DFT results

Crystal & Space group & System & Theory & Remark & Formation energy [eV/atom] \\
\hline
BaCa$_7$Pb$_{16}$ & Pm & - & GGA-PBEsol & - & -0.38 \\
Ta$_4$HfV$_3$C$_6$ & P1 & - & SevenNet-l3i5 (machine-learned potential) & - & -0.59 \\
BaSr$_3$In$_2$Ga$_2$O$_{10}$ & P1 & - & GGA-PBEsol & - & -2.34 \\
Pd$_3$Au$_2$Al & Cmmm & - & vdW-DF3-opt1 & - & -0.46 \\
ScZnIn$_2$ & Cmcm & - & HSE & doubtful: it includes the strain energy of another functional's geometry & -0.31 \\
YSc$_2$Sb$_3$ & I4/mmm & - & HSE & doubtful: it includes the strain energy of another functional's geometry & -1.21 \\
SiSb2Te4 & R-3m & sheet, 1 layer & r2SCAN+rVV10 & - & 0.02 \\
Sc$_3$InS$_6$ & R3 & - & GGA-PBEsol & - & -1.59 \\
Pd$_5$Ag$_7$ & C2/m & - & WC & doubtful: it includes the strain energy of another functional's geometry & -0.03 \\
ZrS$_2$I$_2$ & P$\bar{1}$ & - & SevenNet-l3i5+D3(BJ) (machine-learned potential) & - & -1.19 \\
Ca$_2$Y$_4$HfTiP$_8$ & C2/m & - & GGA-PBEsol & - & -1.37 \\
YTaN$_2$O & Pmc2$_1$ & - & HSE & - & -2.06 \\
BaIr$_4$In$_6$ & I$\bar{4}$2m & - & optB88-vdW & doubtful: it includes the strain energy of another functional's geometry & -0.18 \\
TaNb$_3$Mo & P$\bar{1}$ & - & HSE & doubtful: it includes the strain energy of another functional's geometry & -0.07 \\
Ta$_4$Mo$_5$ & Fmmm & - & GGA-PBEsol & - & -0.14 \\
Sc$_5$Sb$_4$S & Immm & - & GGA-PBEsol & - & -1.14 \\